According to PBEsol on HSE06 geometries, Ag on Zn's site next to interstitial Li in wurtzite ZnO (P63mc) (charge +1, spin 1/2, about Cs symmetry, nucleus: Li with 3 O at 1.83 to 1.95 Å, 5 Zn at 2.42 to 2.59 Å and 1 Ag at 2.60 Å, part of the defect, 2.6 Å from the atom with the most spin) has an isotropic HFCC of ⁷Li of -1.15 MHz, a lithium-7 axial hyperfine parameter (A∥ − a_iso)/2 of -0.55 MHz, a ⁷Li quadrupolar coupling constant C_Q of -0.28 MHz and a net unpaired spin inside the atomic Voronoi polyhedron of -0.002 electrons.

According to DFT-PBEsol, a supported Co cluster (3 atoms) on clean TiO2(110) in the rutile structure (best structure from the search, no reaction with the substrate) (remark: the same calculation in r2SCAN+rVV10 missed its lab check; an atom lies within the surface; the lowest form lies wholly beneath the top layer; depends on the slab's thickness) has a per-atom dissociation energy of the supported cluster into isolated adatoms of -0.19 eV, a binding energy of one atom to the rest of the adsorbed cluster, relative to an isolated adatom (positive if bound) of -0.32 eV, a formation energy per atom with respect to bulk metal of 1.94 eV and a binding energy per atom relative to free atoms (positive = bound) of 3.88 eV.

According to RPBE on r2SCAN geometries, Ge_Cu in a-Cu50Ta50 (averaged over sites) (remark: not checked against measurements; a learned potential made the glass; only 1 site gave a value; sites were chosen for an easy hop of the host's atom) has an attractive interaction energy with a neighbouring Cu vacancy (negative if repulsive) of 0.12 eV and an E_m into a neighbouring V_Cu of 1.35 eV.

At the DFT-PBEsol level, 2-atom Pt cluster on the Rh(111) surface (before reaction with the surface) (remark: the same calculation in r2SCAN+rVV10 missed its lab check) shows a relative energy of the upright or heaped isomer with respect to the flat-lying isomer of 2.39 eV.

At the r2SCAN-D4/SMD//B3LYP-D4 with no outer waters level, the aqueous conversion of [Hf(C4H4O4)(OH)2(H2O)2] (octahedral, singlet, ligand bound by 2 carboxyl O) to [Hf(C4H4O4)(OH)2(H2O)3] (pentagonal bipyramidal, singlet, ligand bound by 2 carboxyl O) (balanced by liquid water; ligand, in any protonation state: succinate) (remark: not checked against measurements) shows a ΔG° at 25 °C of 17.5 kJ/mol.

At the DFT-r2SCAN level, LiNbO3 (R3c) (LiNbO3-type structure, in hydrostatic tension) (remark: past the first instability in r2SCAN) shows a separation of the lithium–oxygen neighbours most extended by the load under a mean linear strain of 4% of 2.320 Å.

According to r2SCAN+rVV10, a gain peak (mostly the N-H stretch of hydrogen-bonded NH bonded to two Si) in the infrared difference spectrum (after less before, reacting groups only, field normal to the surface, 20 cm-1 line width) of the step O-H* + HfCl4 → O-HfCl3* + HCl on β-Si3N4(0001) with 6.0 OH/nm² and 6.0 NH/nm² (A_cell = 1.5 nm²) (remark: not checked against measurements; the product may have lower forms) has an IR intensity gain per cell, expressed as a single line of equal peak height of 27 km/mol.

At the RPBE level, grain-boundary Mg in bcc W, S3 (112)[1-10] symmetric tilt boundary (solute coverage of one atom per 0.74 nm²) (remark: the same calculation in r2SCAN missed its lab check) shows an E_seg,min (from a bulk W substitutional site, negative if bound) of -0.07 eV.

At the DFT-r2SCAN level, an In atom (bonded to 6 O; 3.39 Å from the defect) at an O vacancy with one H 3.3 Å away (charge -1; as H on metal; the missing O was bonded to 3 In; the metals nearest to the vacant site are In at 1.4 Å, In at 1.9 Å, In at 2.3 Å, In at 3.1 Å and In at 3.8 Å) in amorphous In2O3 (a-In2O3) (remark: such values missed their lab check, which had only other elements; a learned potential made the glass; metals trap two of the electrons, and in HSE06 such forms are almost never as stable as charge +1) shows a ¹¹⁵In NQCC (C_Q) of 275 MHz and a quadrupolar asymmetry of 0.48.

According to RPBE//rev-vdW-DF2, the reaction SiH2Cl2* → SiH2Cl* + Cl* on Si-terminated NiSi2(111) precovered with 7.8 CO per nm² (lateral cell area: 1.15 nm²) (remark: the surface itself rearranges; the layer rearranges into a lower form than its reference; an adsorbed state may be short-lived; the layer has a lower arrangement that the search missed; counts from the reactant's rearranged layer; the top may be too high, as its layer is in a higher form than the reactant's; the layer is metastable; the reactant is unbound in this method, so this means little) has a reaction barrier measured from the adsorbed reactant of 0.78 eV.

At the HSE06 on r2SCAN geometries level, an O atom (bonded to 4 Zn; 3.49 Å from the defect) at an O vacancy holding one H (charge +1; as H on metal; the missing O was bonded to 1 In and 3 Zn; nearest metals Zn at 1.9 Å, Zn at 1.9 Å, In at 2.4 Å, Zn at 2.8 Å and In at 3.0 Å) in amorphous In-Zn-O with In:Zn = 1:2 (remark: such values missed their lab check; a learned potential made the glass; includes a lasting rearrangement of the glass) shows a ¹⁷O C_Q of -1.69 MHz.

According to RPBE on r2SCAN geometries, one impact of a neutral 25 eV Xe atom on bare Si(100) p(2x2) slab with tilted dimers (normal incidence, impact parameter 1.79 Å to a topmost Si and 0.84 Å to a second Si 1.4 Å below the top, T = 0 K, at maximum force on the projectile) (remark: not checked against measurements; one trajectory, not a mean) has a potential energy relative to the slab at rest and the projectile at infinity of 6.84 eV.

At the r2SCAN+rVV10 on r2SCAN geometries level, the recoil ejection of Ir from the surface of bare Ir(100) (kick along the outward normal to the Ir atom, which has 8 Ir-Ir bonds to the surface and is outermost, 1.18 nm² cell at 0 K) (remark: the same calculation in r2SCAN missed its lab check on differences between elements' cohesive energies) shows an energy to remove a neutral Ir atom to infinity without relaxation of 8.44 eV.

At the DFT-r2SCAN level, the W_Hf-Va_O complex in ordered Hf0.5Zr0.5O2 (#7) (polar orthorhombic, layer-by-layer Hf/Zr ordering on (001), defect charge +2, O site (nearest neighbors: 2 Hf at 2.13–2.25 Å, 2 Zr at 2.13–2.26 Å)) (remark: such values missed their lab check; the ground state's spin is unsure) shows an initial-state O 1s core-level shift ΔE_B with respect to the perfect crystal for the atom at 3.0 Å from the defect centre of 0.33 eV, an initial-state chemical shift of the O 1s binding energy with respect to the defect-free host, averaged over 2 atoms located 3.1 Å from the center of the defect of 0.28 eV, an initial-state O 1s core-level shift ΔE_B with respect to the perfect crystal for the atom at 3.2 Å from the defect centre of 0.46 eV, an initial-state O 1s core-level shift ΔE_B with respect to the perfect crystal for the atom at 3.4 Å from the defect centre of 0.48 eV and an initial-state O 1s core-level shift ΔE_B with respect to the perfect crystal for the atom at 4.3 Å from the defect centre of 0.21 eV.

According to DFT-PBEsol, Mn diffusion along the Σ3 (112)[1-10] symmetric tilt grain boundary in bcc Mo (remark: the same calculation in r2SCAN missed its lab check) has a Q ∥ [1-10] (incl. any defect formation) of 3.88 eV, a Q ∥ [11-1] (incl. any defect formation) of 3.98 eV, an activation energy difference relative to bulk diffusion, along the easiest direction of -0.14 eV and a Q_gb,min − Q_bulk + E_seg of -0.28 eV.

At the PBEsol ΔSCF on r2SCAN+rVV10 geometries level, a surface O atom (bonded to 3 Hf; 3.9 Å below the adsorbate-free surface's top heavy atom) beside reacted SiH3Cl (split into SiH3 (on O) and Cl (on Hf)) on a-HfO2 functionalized with OH at 6.7 groups/nm² (θ = 0.84 nm⁻²) (remark: its lab check passed, but had no case like this; one small patch, and a learned potential made the glass; other products may be lower) shows an O 1s BE (vs. E_vac of the adsorbate-free surface, one-point calibration to experiment) of 534.35 eV and an O 1s CLS relative to the substrate component of -0.16 eV.

According to PBEsol ΔSCF on r2SCAN+rVV10 geometries, an O atom (bonded to C and Ti, and to Si of the surface; one of 3 alike) of intact adsorbed Ti(OMe)4 on pristine NiSi(010) in the Pnma setting with b as the smallest lattice parameter (θ = 0.89 nm⁻²) (remark: its lab check passed, but had no case like this; the thin slab distorts; the surface is metastable, as it has a lower form; partly dissociated, with a bond stretched by over 18%) has an O 1s BE (vs. E_F, one-point calibration to experiment) of 532.85 eV.

At the B3LYP-D4/C-PCM level, the intermediate in the aqueous cleavage of the Si-N bond of Si(OH)3-N(SiH3)2 (a cluster model of silicon nitride) by acetic acid (3 further explicit waters, etchant at 1 mol/L, associative path; at this point: adduct) shows a Si–N(leaving group) distance of 2.022 Å.

At the rev-vdW-DF2 level, the reaction Cu(hfac)(cod)(g) → Cu(s) + 41/4 C(s) + CO2(g) + 7/4 CH4(g) + 6 HF(g) (cod: 1,5-cyclooctadiene, hfac: hexafluoroacetylacetonate) (remark: this method missed its lab check, putting depositions too far uphill) shows an electronic energy of reaction of -5.87 eV, a thermodynamic driving force as ΔG of reaction at 200 °C, each gas at 1 bar of -11.42 eV, a thermodynamic driving force as ΔG of reaction at 300 °C, each gas at 1 bar of -12.47 eV and a thermodynamic driving force as ΔG of reaction at 400 °C, each gas at 1 bar of -13.51 eV.

According to r2SCAN+rVV10, the band of the antisymmetric Si-O stretch of O bonded to two Si (2 modes per cell) at the reacting site after the step O-H* + SiPh(OMe)3 → O-SiPh(OMe)2* + MeOH on α-cristobalite SiO2(101) surface with 4.9 single silanol groups per nm² (A_cell = 1.6 nm²) (remark: such values missed their lab check in r2SCAN+rVV10; the product may have lower forms) has a lowest harmonic frequency in the band of 1147 cm^-1, an ω_harm (highest mode of the band) of 1162 cm^-1, a harmonic frequency (E ⊥ surface) of 1161 cm^-1 and an infrared absorption wavenumber (harmonic approx., in-plane field) of 1150 cm^-1.

At the DFT-r2SCAN level, Al-site Sn at the [1-10] symmetric tilt Σ3 (111) grain boundary in CsCl-type RuAl (solute on the most highly compressed Al site, 0.62 nm² of boundary per solute atom) (remark: not checked against measurements) shows a segregation energy relative to a substitutional site in bulk RuAl (negative = favorable segregation) of 0.12 eV.

According to DFT-r2SCAN, an O atom (bonded to 2 In and 1 Ga; to 3 In and 1 Ga without the defect; 3.41 Å from the defect) at an O vacancy (charge +2; the missing O was bonded to 3 In and 2 Zn; nearest metals In at 2.3 Å, Zn at 2.5 Å, In at 2.5 Å, Zn at 2.5 Å and In at 2.6 Å) in amorphous In-Ga-Zn oxide (In:Ga:Zn = 4:1:1) (remark: not checked against measurements; a learned potential made the glass; includes a lasting rearrangement of the glass; without the cell's charged background, about 0.2 eV higher per unit of positive charge; with the core hole its sign may differ) has an O 1s BE shift (initial state only) vs. mean O BE of the defect-free film of 0.38 eV and an O 1s binding energy shift in the initial-state approximation, relative to the same atom without the defect of -0.12 eV.

According to LAK on r2SCAN geometries, a Zn atom (bonded to 6 O; to 5 O without the defect; 3.75 Å from the defect) at interstitial H (charge -1; as a hydroxyl; nearest metals Ga at 2.3 Å, In at 2.6 Å, In at 2.8 Å, In at 2.8 Å and Ga at 3.0 Å) in In-Ga-Zn oxide (amorphous, 3:1:2 metal atomic ratio) (remark: such values missed their lab check; a learned potential made the glass; it may ionize in a larger cell; metals trap two of the electrons, and in HSE06 such forms are almost never as stable as charge +1) has a ⁶⁷Zn quadrupolar coupling constant C_Q of -25.3 MHz.

According to RPBE//r2SCAN+rVV10, the removal of one surface atom as AlBr3(g) on initially bare Al(100), after adsorbing 12.6 Br per nm² (1.27 nm² cell) (remark: not checked against measurements; a rebuilt layer, which a real surface needn't reach; an upper bound) has a lowest-energy removal cost among the sites examined, any ligands taken off the surface of -1.11 eV.